MACE-MPA-0 (machine-learned potential) gives a neutral barium-on-zirconium antisite in Ba$_{2}$ZrTiO$_{6}$ in P4mm (pure-element reservoirs, 40-atom supercell) an energy of formation of 8.81 eV. MACE-MPA-0 (machine-learned potential) gives the neutral arsenic vacancy in Ga$_{4}$PAsSb$_{2}$ in P1 (pure-element reservoirs, 32-atom supercell) an energy of formation of 1.82 eV. MACE-MPA-0 (machine-learned potential) gives the neutral silicon vacancy (site 1 of 2) in NbSi$_{2}$C$_{3}$ in P3m1 (pure-element reservoirs, 24-atom supercell) an energy of formation of 5.80 eV. r²SCAN predicts that the neutral germanium vacancy in antifluorite Mg$_{2}$Ge (24-atom simulation cell, Mg-rich chemical potentials) (remark: doubtful: it includes the strain energy of another functional's geometry) has an energy of formation of 1.83 eV.